{"formula": "α-cristobalite SiO2(101) with 4.9 single silanols per nm²", "case": "reaction O-SiMe2(NMe2)* + H → O-SiMe(NMe2)* + CH4 (ligand's removal by a hydrogen atom; following O-H* + SiMe2(NMe2)2 → O-SiMe2(NMe2)* + HNMe2; the grafted Si is bonded to one O of the surface), 1.63 nm² cell", "xc": "transition-state theory on ωB97M-V//r²SCAN+rVV10 with a CCSD(T) cluster correction", "remark": "not checked against measurements", "log10 of the rate of crossing the barrier in s⁻¹ (from the gas at 1 Torr, per free site, 100 °C)": -14.4, "log10 of the rate of crossing the barrier in s⁻¹ (from the gas at 1 Torr, per free site, 200 °C)": -10.3, "log10 of the rate of crossing the barrier in s⁻¹ (from the gas at 1 Torr, per free site, 300 °C)": -7.5, "log10 of the rate of crossing the barrier in s⁻¹ (from the gas at 1 Torr, per free site, 400 °C)": -5.6}
{"formula": "otherwise bromine-covered silicon (001)-(2×1) surface", "case": "reaction Si2H6(g) → Si2H5* + H* (dissociative adsorption) at the two atoms of one dimer (bare Si and bare Si), cell cross-section 2.36 nm² parallel to the surface", "xc": "transition-state theory on RPBE//r²SCAN+rVV10", "remark": "r2SCAN+rVV10 missed its lab check on barriers", "log10 of the rate of crossing the barrier in s⁻¹ (from the gas at 1 Torr, per free site, 400 °C)": -2.5, "log10 of the rate of crossing the barrier in s⁻¹ (from the gas at 1 Torr, per free site, 600 °C)": -1.6, "log10 of the rate of crossing the barrier in s⁻¹ (from the gas at 1 Torr, per free site, 800 °C)": -1.0, "log10 of the rate of crossing the barrier in s⁻¹ (from the gas at 1 Torr, per free site, 1000 °C)": -0.5}
{"formula": "Si(001)-2x1:Cl", "case": "reaction SiCl2(g) + Cl* → SiCl3* (insertion in a surface bond) at a surface Ge atom next to Si, cell cross-section 2.36 nm² parallel to the surface", "xc": "transition-state theory on HSE06-D3(BJ)//r²SCAN+rVV10", "remark": "not checked against measurements", "log10 of the rate of crossing the barrier in s⁻¹ (from the gas at 1 Torr, per free site, 400 °C)": 2.0, "log10 of the rate of crossing the barrier in s⁻¹ (from the gas at 1 Torr, per free site, 600 °C)": 1.9, "log10 of the rate of crossing the barrier in s⁻¹ (from the gas at 1 Torr, per free site, 800 °C)": 1.8, "log10 of the rate of crossing the barrier in s⁻¹ (from the gas at 1 Torr, per free site, 1000 °C)": 1.8, "log10 of the rate constant of crossing the barrier in s⁻¹ (from the adsorbed state, 400 °C)": 10.1, "log10 of the rate constant of crossing the barrier in s⁻¹ (from the adsorbed state, 600 °C)": 10.5}